Computed values

Task: estimate the GGA-PBEsol result for orthorhombic Zn₂CuGaSe₄ [Pmm2].
Answer: reflectance at 589 nm 31.81 %, refractive index at 589 nm 3.221, extinction coefficient at 589 nm 1.038, refractive index at 193 nm 1.814 and extinction coefficient at 193 nm 2.346

Task: estimate the r²SCAN result for tetragonal Ni₇GeAs₂ [I4/mmm].
Answer: reflectance at 589 nm 63.19 %, refractive index at 589 nm 2.215, extinction coefficient at 589 nm 3.706, refractive index at 193 nm 1.625 and extinction coefficient at 193 nm 1.843

Q: What does r²SCAN give for PtNi3SiGe [P-6m2] (on the lattice of CoNi3SiGe)?
A: The reflectance at 589 nm is 51.29 %, the refractive index at 589 nm is 2.374, the extinction coefficient at 589 nm is 2.848, the refractive index at 193 nm is 2.102 and the extinction coefficient at 193 nm is 1.840.

Q: What does MVS give for hexagonal Hf₆PtAl₂ [P6̄2m] (+1.6% uniaxial strain along [1-100], other dimensions held)?
A: The reflectance at 589 nm is 48.37 %, the refractive index at 589 nm is 3.526, the extinction coefficient at 589 nm is 2.614, the refractive index at 193 nm is 1.641 and the extinction coefficient at 193 nm is 1.907.

Task: estimate the GGA-PBEsol result for orthorhombic WO₂ [Pbca].
Answer: reflectance at 589 nm 29.80 %, refractive index at 589 nm 2.777, extinction coefficient at 589 nm 1.248, refractive index at 193 nm 1.756 and extinction coefficient at 193 nm 0.945

Task: estimate the GGA-PBEsol result for Nb2AgO6 [P-1] (remark: doubtful: a missing or small moment may come from starting with too little spin, or none).
Answer: reflectance at 589 nm 20.73 %, refractive index at 589 nm 2.572 and extinction coefficient at 589 nm 0.469

Task: estimate the r²SCAN result for cubic ordered Hf₀.₅Zr₀.₅Al₂ [F4̄3m].
Answer: reflectance at 589 nm 59.20 %, refractive index at 589 nm 4.213, extinction coefficient at 589 nm 3.759, refractive index at 193 nm 1.306 and extinction coefficient at 193 nm 2.539

Q: What does rev-vdW-DF2 give for tetragonal GeSe [I4/mmm]?
A: The reflectance at 589 nm is 75.92 %, the extinction coefficient at 589 nm is 6.705, the refractive index at 193 nm is 1.171 and the extinction coefficient at 193 nm is 1.254.
In the lab, GeSe (Pnma) shows a refractive index of 4.25 (at 589 nm).

Q: What does SCAN+rVV10 give for monoclinic Ni₃Sb₄ [C2/m] (at 7.5 GPa)?
A: The reflectance at 589 nm is 60.79 %, the refractive index at 589 nm is 2.616, the extinction coefficient at 589 nm is 3.689, the refractive index at 193 nm is 1.188 and the extinction coefficient at 193 nm is 2.572.

Q: What does GGA-PBEsol give for Nb4InGaC2 [P-6m2]?
A: The reflectance at 589 nm is 46.65 %, the refractive index at 589 nm is 3.767, the extinction coefficient at 589 nm is 2.349, the refractive index at 193 nm is 2.091 and the extinction coefficient at 193 nm is 2.494.

Task: estimate the GGA-PBEsol result for In2Al5N6As [R3m].
Answer: reflectance at 589 nm 15.84 %, refractive index at 589 nm 2.138, extinction coefficient at 589 nm 0.561, refractive index at 193 nm 2.156 and extinction coefficient at 193 nm 1.623

Q: What does r²SCAN give for orthorhombic SnSe₂ [Pbcn]?
A: The reflectance at 589 nm is 37.12 %, the refractive index at 193 nm is 0.936 and the extinction coefficient at 193 nm is 1.905.
In the lab, SnSe2 (P-3m1) shows a refractive index of 3.26 (at 589 nm, middle principal value).